{"formula": "NbCsN2", "sg": "I-42d", "xc": "hybrid DFT (HSE06)", "net moment [μB per atom]": 0.00}